DFT results

With ωB97M-V/SMD//B3LYP-D4 with no outer waters, we obtain for complex formation in water (C3H5O3⁻ + [In(H2O)6]³⁺ ⇌ [In(C3H5O3)(H2O)4]²⁺ + 2 H2O) (ligand, in any protonation state: L-lactate) (remark: this method missed its lab check; the method's mean absolute error on like measurements is 8.1 log units) a base-10 logarithm of the binding constant K at 25 °C of 9.7 and a standard molar Gibbs energy of reaction at 25 °C of -55.6 kJ/mol.
Calculations on the gas-phase reaction Y(SiMe3)3 → Y(SiMe3)2 + SiMe3 with a collision-limit estimate on ωB97M-V//PBE0-D3(BJ) (remark: not checked against measurements) yield an upper limit of log10 k∞ (k∞ in s⁻¹) at 200 °C of -5.7, an upper limit of log10 k∞ (k∞ in s⁻¹) at 300 °C of -1.2 and an upper limit of log10 k∞ (k∞ in s⁻¹) at 400 °C of 1.9.
Calculations on the model's 9 Si atoms bonded to three O and one N in the amorphous SiO2 in a stack of SiO2/Si3N4 interface with PBEsol on HSE06 geometries (remark: atoms' shifts narrowly missed their lab check; one small model of the interface; the frozen core made Si's shifts 12% too large in test molecules; includes this model's interface dipole) yield an average initial-state Si 2p core-level shift relative to the mean binding energy inside the amorphous Si3N4 of 0.41 eV, a minimum initial-state Si 2p core-level shift relative to the mean line inside the amorphous Si3N4 of -0.02 eV and a max. initial-state Si 2p BE shift (vs. mean BE inside the a-Si3N4) of 0.93 eV.
Calculations on the loss of one H atom from adsorbed Ti(NH2)Br to the N/Ti-terminated TiN(100) surface, leaving Ti(NH)Br* and H* with RPBE//rev-vdW-DF2 (remark: the barrier may be too low, as DFT didn't follow the whole path) yield an activation energy from the adsorbed reactant of 0.82 eV.
With r²SCAN+rVV10, we obtain for SiH4/Ge(100)-(2×1)-H (one H bonded to each dimer atom) (molecularly adsorbed at 0.78 per nm²) a sum of the net atomic Bader charges over the adsorbate of -0.01 e and an adsorption-induced vacuum level shift of 0.00 eV.
With DD-RSH-CAM, we obtain for a Ti-on-Zr substitution in monoclinic zirconia [P21/c] (remark: this charge state isn't settled) a nearest-neighbour Ti–O distance, charge state +2 of 1.90 Å, a displacement of Ti from the lattice site in charge state +2 of 0.27 Å, a nearest-neighbour Ti–O distance, charge state 0 of 1.83 Å, a displacement of Ti from the lattice site in charge state 0 of 0.14 Å, a nearest-neighbour Ti–O distance, charge state -1 of 2.03 Å and a displacement of Ti from the lattice site in charge state -1 of 0.06 Å.
Calculations on gaseous TaF (name: tantalum monofluoride) with B2GP-PLYP-D3(BJ)//ωB97X-D3(BJ) (remark: not checked against measurements; includes a large, rough spin-orbit shift; spin-contaminated) yield an ionization energy without geometry relaxation of 7.62 eV, an adiabatic ionization energy of 7.58 eV, a vertical electron affinity (VEA) of 0.47 eV, an electron affinity (adiabatic) of 0.55 eV and an anion vertical electron detachment energy (VEDE) of 0.66 eV.
Calculations on surface decomposition of AlH(CH3)2Cl* to Al(CH3)2Cl* + H* on the Al termination of θ-CuAl2(001) with harmonic transition-state theory on optB88-vdW//rev-vdW-DF2 (remark: the same calculation in rev-vdW-DF2 missed its lab check on barriers) yield a base-10 logarithm of the per-site reverse rate constant in s⁻¹ at 300 °C and unit coverages of 10.7.
Calculations on B in an interstitial position in 4H-silicon carbide (overall spin moment 0 μB when the defect charge is +1, 1 μB when it is 0, metastable arrangement when it is +1) with DD-r²SCAN + one-dimensional multiphonon theory with HSE06 coupling (remark: one charge is never the lowest (negative U); other routes probably dominate; such values missed their lab check badly, and real capture can be far faster) yield a σ_n (direct multiphonon, 300 K, q = +1) of 9.4e-19 cm² and a direct MPE hole capture cross section at 300 K (initial charge 0) of 7.8e-23 cm².
With a collision-limit estimate on CCSD(T)//PBE0-D3(BJ), we obtain for the gas-phase reaction GaEt3(OH2) → GaEt3 + H2O (remark: not checked against measurements; at the collision or kT/h limit) an upper limit of log10 k∞ (k∞ in s⁻¹) at 300 °C of 13.1.
Calculations on a C atom (in C2H7N, which has no bond to the surface; bonded to 3 H and N; one of 2 alike) of reacted Hf(NMe2)4 (split into C6H18HfN3 (on Hf and O) and C2H7N (with H from the slab, with no bond to the surface)) on (-111)-oriented monoclinic HfO2 after surface hydroxylation (2.3 × 10¹⁴ terminal and 2.3 × 10¹⁴ bridging OH groups/cm²) (θ = 0.76 nm⁻²) with HSE06 ΔSCF on r²SCAN+rVV10 geometries (remark: not checked against measurements; other products may be lower) yield a C 1s core-level shift with respect to C bound to 3 H and N in gas-phase Hf(NMe2)4 of -0.08 eV.
With r²SCAN+rVV10 with HSE06 band edges + a hydrogenic model with r²SCAN's band mass, we obtain for Li on Ge's site in alpha-GeSe [Pnma] (in the growth that favours it most, with chemical potentials relative to the elements of -2.04 eV for Li and 0 eV for Ge) (remark: not checked against measurements) a formation energy in the 0 charge state with the Fermi level at the valence band maximum of 0.92 eV.
With ωB97M-V//ωB97X-D3(BJ), we obtain for the gas-phase dissociation Ni(MeCp)H⁻ → Ni(MeCp)⁻ + H (remark: not checked against measurements; the double hybrid and the other functionals disagree; a ground state's spin is unsure) a ΔE_diss(0 K) of 3.42 eV.
Calculations on extra O atom at an interstitial site near the amorphous HfO2/amorphous InGaZn4O7 interface (7.1 Å into the amorphous InGaZn4O7 from interface 1, bonded to 1 In + 1 O + 1 Zn at charge 0, bonded to 1 Ga + 1 In + 1 Zn at charge -2, Fermi level at the VBM of amorphous InGaZn4O7, against O2 molecules) with HISS (remark: one site in one model; the defect moves or rebonds away from this site; not checked against measurements) yield a formation energy of the defect with charge q = -1 of 3.34 eV.
With PBE0-D3(BJ)//ωB97X-D3(BJ), we obtain for the gas-phase dissociative ionization e⁻ + Ta(NtBu)(NMe2) → Ta(NtBu) + NMe2⁺ + 2 e⁻ (remark: not checked against measurements; a ground state's spin is unsure; the ion is taken intact, though it has a lower isomer) a thermochemical reaction threshold ΔE(0 K) of 12.37 eV.
Calculations on a free-standing 0.8 nm thick (110) film of CoAl [Pm-3m] (4 atomic layers, with 8.9 H atoms/nm² adsorbed in an ordered layer on the top face, 300 K, current along [001]) with RPBE on rescaled PBEsol geometries (remark: not checked against measurements) yield a conductance per unit width in the ballistic limit of 7.27 G₀/nm, a ballistic Landauer conductance per cross-sectional area G/A of 0.694 ×10¹⁵ S/m², a ballistic conductance per unit area relative to bulk of 1.48, an electrical conductivity normalized to the bulk value for the same constant relaxation time of 1.08 and a G_bal/G_bal,clean along the same crystal direction of 0.788.
With transition-state theory on HSE06-D3(BJ)//r²SCAN+rVV10, we obtain for MoCl5 adsorbed on a full inhibitor layer of 3-hexyne (bound by hexyne + H* → C6H11*; 2.7 per nm²), less one molecule per cell, on amorphous MoO3 with 4.1 OH per nm² (a model of molybdenum's native oxide) (1.46 nm² cell, gas at 10 Pa) (remark: not checked against measurements; one patch of a glass that a learned potential made; with estimated vibrations) a log10 θ_mol,eq (fractional, non-reactive) at 400 °C of -11.2.
Calculations on (Li, Zr)-codoped w-GaN with Li on 12.5% and Zr on 25% of cation sites (no applied stress, one SQS realization with cell contents Ga30Zr12Li6N48, uniformly poled (one domain)) with r2SCAN (remark: the same calculation in r2SCAN+rVV10 missed its lab check) yield a d33 of 27.0 pm/V, a d31 of -8.9 pm/V, a d15 of -2.7 pm/V and a d33,f with in-plane substrate clamping, along c of 15.96 pm/V.
With r²SCAN+rVV10, we obtain for the reaction Y-O + H2O → Y-OH + H-O of one molecule with one Y-O bond in amorphous Y2Si2O7 (at one 2.26 Å bond picked for a low product, with the attacked Y bonded to 8 O, and the leaving O to 1 Si and 2 Y at angles of 98° and 141° to the bond, with the molecule beside it, before it reacts) (remark: a learned potential made the glass; other bonds change too) a q_Bader(attacked Y) of 2.33 e, a Bader charge of the leaving oxygen of -1.56 e, a partial charge (Bader) on the molecule's O of -1.35 e and a q_Bader(transferred H) of 0.67 e.
Calculations on gaseous HfCl4(AsH3) (name: (arsine)tetrachlorohafnium) with ωB97M-V without VV10//ωB97X-D3(BJ) yield a permanent electric dipole moment of 4.23 D.
With ωB97M-V/C-PCM//B3LYP-D4, we obtain for the aqueous cleavage of the Ge-Si bond of GeH2(SiH3)-SiH3 (a cluster model of SiGe) by two HF (3 further explicit waters, etchant at 1 mol/L, its parts already together, direct path with no adduct) (remark: this method missed its lab check; ωB97M-V's barriers for Ge and SiGe are far above those from measured etch rates) a Δ‡G at 25 °C (greatest increase from the reactants or any preceding local minimum) of 196.6 kJ/mol and a log10 k (Eyring, per bond, k in s⁻¹, 25 °C, 1 M preassociated etchant) of -21.7.
With r²SCAN+rVV10, we obtain for B-doped wurtzite Al0.75Sc0.25N with B on 8.33% of cation sites ((0001) film, +1% biaxial strain, one Al32Sc12B4N48 SQS) an average Bader charge of Al of 2.49 e, an average Bader charge of B of 2.25 e, an average Bader charge of Sc of 1.89 e and an average Bader charge of N of -2.32 e.
With r2SCAN, we obtain for polar Pca2₁ HfO2 containing Y on 6.25% of cation sites together with compensating O-site vacancies on 1.56% of O sites ((111)-oriented film, ε = 0% (biaxial), one Hf30Y2O63 special quasirandom structure, monodomain, x1 along the long cell axis, x3 along P referenced to fluorite) (remark: not checked against measurements) an effective piezoelectric coefficient d33,f of a clamped film along the film normal of -1.91 pm/V.
With PBEsol (partly with r²SCAN force constants) + T-matrix and Boltzmann transport, we obtain for an Al-on-B substitution in zinc-blende boron arsenide (neutral charge state, defect density 1×10²⁰ cm⁻³) (remark: the same calculation in r2SCAN missed its lab check) an average inverse relaxation time for phonon-defect scattering at 1.5 THz (force-constant change ΔK only) of 0.19 ns⁻¹, an average inverse relaxation time for phonon-defect scattering at 2 THz (force-constant change ΔK only) of 0.68 ns⁻¹, an average inverse relaxation time for phonon-defect scattering at 3 THz (force-constant change ΔK only) of 6.1 ns⁻¹, an average inverse relaxation time for phonon-defect scattering at 4 THz (force-constant change ΔK only) of 90 ns⁻¹, an average inverse relaxation time for phonon-defect scattering at 6 THz (force-constant change ΔK only) of 48 ns⁻¹ and an average inverse relaxation time for phonon-defect scattering at 8 THz (force-constant change ΔK only) of 26 ns⁻¹.
With rev-vdW-DF2//r²SCAN+rVV10, we obtain for the removal of one surface atom as SiCl4(g) on structurally rearranged OH-functionalized amorphous SiO2 that has adsorbed 5.5 HCl molecules per square nanometer (surface unit cell of 1.45 nm²) (remark: not checked against measurements; a rebuilt layer, which a real surface needn't reach; an upper bound; one patch of a glass that a learned potential made) an E_rem, lowest value among the sites found, any ligands sourced from the surface of 1.95 eV.
With RPBE//rev-vdW-DF2, we obtain for *SiFI → *SiI + *F on C54-TiSi2(111) (Si-terminated) (remark: not checked against measurements) a reaction energy for separately adsorbed reactants and products of 0.17 eV.
Calculations on an O atom (neighbours Zn at 1.98 Å (which has 4 O), In at 2.13 Å (4 O), In at 2.26 Å (6 O), In at 2.34 Å (5 O); 2.13 Å from the defect) at an O vacancy holding one H (charge 0; as H on metal; the missing O was bonded to 1 In, 1 Ga and 2 Zn; nearest metals Zn at 1.9 Å, Ga at 2.0 Å, In at 2.1 Å, Zn at 2.3 Å and Zn at 3.4 Å) in amorphous mixed oxide of indium, gallium and zinc in the atomic proportions 1:1:2 with LAK on r²SCAN geometries (remark: not checked against measurements; a learned potential made the glass; it may ionize in a larger cell; this form is never the stable one in HSE06) yield an oxygen-17 isotropic hyperfine coupling (HFC) of -63.8 MHz, a smallest-magnitude principal component of the oxygen-17 hyperfine interaction of -52.2 MHz, an intermediate-magnitude ¹⁷O A-tensor principal component of -52.5 MHz and a principal ¹⁷O HFCC (largest in magnitude) of -86.5 MHz.
Calculations on the aqueous equilibrium C2H5NO2 ⇌ C2H4NO2⁻ + H⁺ (ligand, in any protonation state: acetohydroxamate) with ωB97M-V/C-PCM//B3LYP-D4 with no outer waters and a literature proton hydration energy (remark: the same calculation in ωB97M-V/SMD missed its lab check) yield a pKa value at 25 °C of 17.8.
With r2SCAN, we obtain for a Zn atom (bonded to 5 O; to 4 O without the defect; 3.45 Å from the defect) at interstitial H (charge -1; as a hydroxyl; nearest metals In at 2.7 Å, In at 2.8 Å, In at 2.9 Å, Ga at 2.9 Å and Ga at 2.9 Å) in amorphous In-Ga-Zn oxide (In:Ga:Zn = 2:1:1) (remark: not checked against measurements; a learned potential made the glass; metals trap two of the electrons, and in HSE06 such forms are almost never as stable as charge +1; includes a lasting rearrangement of the glass; without the cell's charged background, about 0.2 eV higher per unit of positive charge; with the core hole its sign may differ) a Zn 1s BE shift (initial state only) vs. mean Zn BE of the defect-free film of 0.06 eV and an initial-state Zn 1s core-level shift (CLS) from the same atom's binding energy in the pristine structure of -0.33 eV.
With rev-vdW-DF2, we obtain for Al(CH3CH(CH2)CH3)2(N(CH3)2) adsorbed on Al-terminated Al3Ta(110) a shortest bond between an Al atom of the adsorbate and an Al atom of the surface of 2.63 Å, a closest Al(ads)–Ta(surf) contact of 2.91 Å, a closest C(ads)–Al(surf) contact of 2.24 Å, a closest N(ads)–Al(surf) contact of 1.99 Å, a longest aluminum-carbon bond length in the adsorbate of 2.30 Å and a largest C-C bond length inside the adsorbate of 1.54 Å.
With HSE06, we obtain for vacancy-compensated N-doped tetragonal ZrO2 (P42/nmc), with N on 6.25% of anion sites and vacancies on 3.12% of O sites (unstrained Zr32O58N4 supercell) (remark: not checked against measurements) an average high-frequency dielectric constant ε_∞ of 4.93.
Calculations on the ligand transfer O* + SF4 → O-SF3* + F*, which hands F to a top In atom (originally bonded to 5 O) on bare bixbyite-type In2O3(111) (surface unit cell of 1.78 nm²) with transition-state theory on r²SCAN+rVV10 (remark: not checked against measurements; a lower path may exist; the ligand ends on another atom) yield a log10 of the rate coefficient in s⁻¹ for crossing the activation barrier from the adsorbed state, 150 °C of 11.2, a log10 of the rate coefficient in s⁻¹ for crossing the activation barrier from the adsorbed state, 250 °C of 11.4 and a log10 of the rate coefficient in s⁻¹ for crossing the activation barrier from the adsorbed state, 350 °C of 11.5.